According to r²SCAN, Mn3 Si2 V3 (11-20) [R32, no. 155] has an E_surf of 2.25 J m-2.
At the r²SCAN level, Co3 Ga2 Ti1 [P-3m1, no. 164] shows a solar absorptivity of a planar surface of 49 %, a visible light transmittance of a film 200 nm thick of 0.00 %, a LSPR quality factor −ε′/ε″ (λ = 555 nm) of 0.00 and a reflectance (555 nm) of 48 %.
According to r²SCAN, Ga1 Sr2 [C2/m, no. 12] has a r2SCAN resistivity of a square wire of width 8 nm at 300 K, including any spin-orbit correction of 79.6 μΩ-cm, an electron mean free time in the Drude model at 300 K of 14.9 fs, a ρph(77 K) from Ziman's formula (r2SCAN, with any SOC correction) of 15.74 μΩ-cm, a r2SCAN plasma frequency of 2.12 eV, a temperature coefficient of the phonon-limited resistivity at 300 K (r2SCAN, with any spin-orbit correction) of 0.342 % per K and a maximum-to-minimum directional resistivity ratio from r2SCAN with any spin-orbit coupling correction of 2.32.
According to G₀W₀@r2SCAN, In3 Te4 [R-3m, no. 166] has a G0W0/r2SCAN relative band narrowing at EF of -4 %, a G0W0 occupied bandwidth (r2SCAN starting point) of 6.89 eV and a quasiparticle renormalization factor Z at EF from G₀W₀ on top of r²SCAN of 0.713.
According to HSE, Ba1 Cu1 S3 Sc1 [Cmcm, no. 63] has a BTE-calculated a-axis lattice thermal conductivity κL at T = 300 K at the HSE06 level of 4.08 W/mK, a bb component of the lattice thermal conductivity tensor at 300 K (BTE with HSE06 force constants) of 2.17 W/mK, a phonon thermal conductivity along c at 300 K from Boltzmann transport calculations with the HSE06 hybrid functional of 2.44 W/mK, a cutoff MFP giving half of the total lattice thermal conductivity at 300 K by the BTE with the HSE06 hybrid functional of 14.8 nm, an orientation-averaged phonon thermal conductivity at 300 K excluding phonon-isotope scattering (BTE with the HSE06 hybrid functional) of 2.91 W/mK and a fraction of the scattering of heat-carrying phonons arising from four-phonon (4ph) processes in an HSE06 Boltzmann transport calculation at 300 K of 9.2 %.
At the r2SCAN+rVV10 level, Ga1 Hg1 Sb1 Te1 [R3m, no. 160] shows a shear modulus μ of 22 GPa and a modulus of elasticity of 58 GPa.
According to HSE, Cu2InGaSeS3 [P1] has a calculated energy band gap of 1.50 eV.
At the the bands' velocities (r2SCAN, with PBEsol's spin-orbit correction) level, alpha-Ta2C [P-3m1, no. 164] shows a Drude plasma frequency from r2SCAN, SOC-corrected where applicable of 2.73 eV.
At the r²SCAN level, PdSbAs [P213] shows a bulk elastic modulus of 108 GPa.
At the r2SCAN+rVV10 level, Ga1 La1 Se2 [Pm, no. 6] shows a calculated energy band gap of 0.75 eV.
At the G₀W₀@r2SCAN level, HfGe2O6 [C2/c] shows a calculated smallest direct gap from G₀W₀, neglecting the electron–hole interaction of 7.03 eV.
At the r2SCAN+U level, MgFeVMo3O14 [P21] shows a shear modulus μ of 27 GPa and a modulus of elasticity of 71 GPa.
At the r2SCAN+U with independent particles and HSE06's gap, at long wavelengths level, Ti2VO5 [C2/c] (gap: HSE06, wavelength: 589, thickness: 30) shows a n(0) (IPA) of 2.88 and an independent-particle birefringence Δn in the long-wavelength limit of 0.510.
At the Eliashberg theory (on r2SCAN's linear response, with PBEsol's spin-orbit correction) level, Mo1 Ta1 W1 [Fmm2, no. 42] shows an electronic heat capacity coefficient calculated with r2SCAN, after any correction for spin-orbit interaction of 4.00 mJ/(mol K²), an anisotropic Eliashberg Tc (r2SCAN, with any spin-orbit correction) of 0.0 K, a λep (r2SCAN, with any SOC correction) of 0.24, an isotropic Eliashberg Tc (r2SCAN, SOC-corrected where applicable) of 0.0 K, an electron–phonon coupling constant times mean square phonon energy of 103 meV² and a logarithmic average phonon frequency ω_log in r2SCAN, including any spin-orbit correction of 17.9 meV.
According to HSE, La2 Pb1 S4 [I-42d, no. 122] has a calculated smallest valence-to-conduction band separation at the same k-point of 3.08 eV.
According to r²SCAN, Bi1 Ca2 O6 Sc1 [P2_1/c, no. 14] has a Debye average elastic wave velocity (vm) of 4.23 km s⁻¹, a fastest elastic wave speed in any crystal direction of 7.05 km s⁻¹, a min. single-crystal sound speed (all directions) of 3.55 km s⁻¹, an acoustic impedance Z (polycrystal) of 37.5 MRayl and a Cahill–Watson–Pohl κL,min at T = 300 K of 1.20 W/mK.